PdBaO2 [P4/mmm] was studied in SevenNet-l3i5 (machine-learned potential), where its elastic Debye temperature equals 336.8 K.
Within WC, Au7Pd [Cmmm] is found to have a volume of 17 Å³/atom.